Simulation summary

monoclinic HfO2, strontium substitutional on hafnium paired with a carbon substitutional on oxygen (Sr_Hf–C_O), most favourable atomic arrangement for each defect charge | DD-r2SCAN (remark: the pair may not be bound; the supercell may bias an open shell's anisotropy; not checked against measurements) | algebraically smallest eigenvalue of P_ij, the elastic dipole tensor, in the -3 charge state with E_F at the valence-band edge (positive if the crystal expands): 22.7 eV | elastic dipole tensor, middle principal component, q = -3, E_F at VBM, positive if the defect expands the lattice: 29.7 eV | largest elastic dipole eigenvalue at charge -3, Fermi energy at the valence-band maximum (positive if the lattice expands): 39.8 eV
GaN, zinc substitutional on gallium paired with a sulfur substitutional on nitrogen (Zn_Ga–S_N), most favourable atomic arrangement for each defect charge | HSE06 hybrid DFT (remark: not checked against measurements) | lowest eigenvalue of the elastic dipole tensor in charge state 0 (positive for lattice expansion): 15.7 eV | second-largest principal component of the elastic dipole tensor for charge state 0 (positive if the defect expands the lattice): 16.5 eV | largest principal value of the elastic dipole tensor in charge state 0 (positive for lattice expansion): 17.2 eV
4H-SiC (space group P63mc), Mg on Si's site next to interstitial C, in its lowest form at each charge | HSE06 hybrid DFT (remark: not checked against measurements) | algebraically smallest eigenvalue of P_ij, the elastic dipole tensor, in the -1 charge state with E_F at the valence-band edge (positive if the crystal expands): 15.0 eV | elastic dipole tensor, middle principal component, q = -1, E_F at VBM, positive if the defect expands the lattice: 23.3 eV | largest elastic dipole eigenvalue at charge -1, Fermi energy at the valence-band maximum (positive if the lattice expands): 38.6 eV
alpha-Al2O3, yttrium substitutional on aluminum paired with a germanium substitutional on aluminum (Y_Al–Ge_Al), most favourable atomic arrangement for each defect charge | HSE06 hybrid DFT (remark: not checked against measurements) | algebraically smallest eigenvalue of P_ij, the elastic dipole tensor, in the +1 charge state with E_F at the valence-band edge (positive if the crystal expands): 19.8 eV | elastic dipole tensor, middle principal component, q = +1, E_F at VBM, positive if the defect expands the lattice: 24.0 eV | largest elastic dipole eigenvalue at charge +1, Fermi energy at the valence-band maximum (positive if the lattice expands): 24.0 eV
AlN, lithium substitutional on aluminum paired with a hafnium substitutional on aluminum (Li_Al–Hf_Al), most favourable atomic arrangement for each defect charge | r2SCAN meta-GGA (remark: not checked against measurements) | algebraically smallest eigenvalue of P_ij, the elastic dipole tensor, in the -1 charge state with E_F at the valence-band edge (positive if the crystal expands): -1.6 eV | elastic dipole tensor, middle principal component, q = -1, E_F at VBM, positive if the defect expands the lattice: 20.1 eV | largest elastic dipole eigenvalue at charge -1, Fermi energy at the valence-band maximum (positive if the lattice expands): 21.9 eV